Formula	System	Functional	Remark	Result
gas-phase atomization of SrS to Sr + S	-	PBE0-D3(BJ)//ωB97X-D3(BJ)	not checked against measurements	D_0 3.66 eV
gaseous Zn(CH2Ph)Cl⁻	doublet, anion of: (benzyl)chlorozinc	ωB97X-D3(BJ)	-	centre-to-ligand Zn–C distance 2.077 Å; d(Zn–Cl) 2.308 Å; angle subtended at Zn by C and Cl 112 degrees
thermal ALD of Rh on Rh(211) from [RhCl(PF3)2]2, then HCOOH	doses: 10 Pa for 2 s then 100 Pa for 10 s, with 5 s purges	a mean-field microkinetic model on r2SCAN+rVV10//rev-vdW-DF2 (worse than guessing on published processes)	this model missed its lab check; every site acts as a step edge in the model; the slab's lower magnetic state isn't used; self-limited growth	net areal density of Rh atoms added per cycle at 100 °C 2.3 atoms/nm²; net areal density of Rh atoms added per cycle at 200 °C 9.1 atoms/nm²; net areal density of Rh atoms added per cycle at 300 °C 8.6 atoms/nm²; net areal density of Rh atoms added per cycle at 400 °C 8.6 atoms/nm²
beta-silicon nitride	gold interstitial, charge -1, atom: Si with 4 N at 1.73 to 1.74 Å, 4.0 Å from the defect	r2SCAN ΔSCF	such values missed their lab check; the frozen core may make Si's shifts 10 to 20% too large	Si 2p binding energy shift with respect to the pristine bulk -0.42 eV; initial-state term of ΔEB(Si 2p) (defective minus perfect crystal) -0.38 eV; ΔEB(Si 2p) due to final-state effects (vs. the pristine host) -0.04 eV
gas-phase reaction [NbEt5]2 → 2 NbEt5	-	ωB97M(2)//PBE0-D3(BJ)	not checked against measurements; the dimer is a loose pair	dissociation enthalpy ΔH at 298 K 22.8 kJ mol⁻¹
amorphous-phase InGaZnO4	O atom (bonded to 2 In and 1 Zn; to 3 In and 1 Zn without the defect; 3.54 Å from the defect) at interstitial H (charge +1; as a hydroxyl; nearest metals Zn at 2.4 Å, Ga at 2.5 Å, In at 2.8 Å, In at 2.9 Å and Zn at 2.9 Å)	HSE06 on r2SCAN geometries	such values missed their lab check; a learned potential made the glass; includes a lasting rearrangement of the glass	¹⁷O quadrupole coupling C_Q (eQV_zz/h) 2.19 MHz
amorphous In-Ga-Zn-O (In:Ga:Zn = 4:1:1)	O atom (neighbours Ga at 1.82 Å (which has 4 O), Zn at 2.07 Å (5 O), In at 2.10 Å (6 O); 2.65 Å from the defect) at interstitial H (charge -1; as H on metal; nearest metals In at 1.7 Å, In at 2.1 Å, In at 3.1 Å, Ga at 3.2 Å and Ga at 3.4 Å)	r²SCAN	such values missed their lab check; a learned potential made the glass; usually not the lowest form at this charge	¹⁷O quadrupole coupling C_Q (eQV_zz/h) 6.17 MHz; quadrupolar asymmetry 0.18
the reaction AlHBr2* → AlHBr* + Br* on W(110)	-	rev-vdW-DF2	the saddle is mainly another motion than the bond's breaking	Al-Br bond length in the transition state (breaking bond) 2.50 Å; magnitude of the imaginary vibrational wavenumber at the saddle point, slab kept rigid 9 cm^-1; Bader charge on the adsorbate in the transition state (net) -0.23 e; ΔE_ZPE‡ for the forward reaction -0.01 eV